a-HfO₂ (6.7 OH/nm²), reaction C6H6O3P* + H* → PhPO3H2 at a full inhibitor layer of phenylphosphonic acid (bound by PhPO3H2 + OH* → PC6H5O3* + H* + H2O; 3.3 per nm²), 1.19 nm² supercell by r2SCAN+rVV10 (remark: this method missed its lab check on layers' densities and losses; one patch of a glass that a learned potential made) → reaction energy to the separated products 4.35 eV
pristine TiN(100), reaction Ru(tmm)(CO)3 → Ru(tmm)(CO)2* + CO* (Ru(tmm)(CO)3 = tricarbonyl(trimethylenemethane)ruthenium) at a full inhibitor layer of iodoethane (bound by EtI → C2H5* + I*; 1.7 per nm²), less one molecule per cell,, 1.78 nm² supercell by r2SCAN+rVV10 (remark: not checked against measurements) → adsorbed-product state energy with respect to the isolated reactants -1.64 eV
SiOCH model surface of methylated a-SiO₂ (2.8 Si-CH₃/nm², 1.4 OH/nm²), reaction O-[C3H9Si]* + Ni(dmap)2 → O-Ni(dmap)* + [C3H9Si]dmap (Ni(dmap)2 = bis(1-dimethylamino-2-propoxo)nickel) at a full inhibitor layer of (dimethylamino)trimethylsilane (bound by SiMe3(NMe2) + H* → SiC3H9* + C2H7N; 0.7 per nm²), 1.45 nm² supercell by r2SCAN+rVV10 (remark: not checked against measurements; one patch of a glass that a learned potential made; the slab may have a lower form) → adsorbed-product state energy with respect to the isolated reactants 0.09 eV
bare Ru(0001), reaction Ir(MeCp)(chd) → Ir(chd)* + MeCp* (Ir(MeCp)(chd) = (1,3-cyclohexadiene)(methylcyclopentadienyl)iridium), 1.01 nm² cell by rev-vdW-DF2//r2SCAN+rVV10 (remark: not checked against measurements) → reaction energy before product desorption, relative to the separated reactants, with the surface annealed -3.73 eV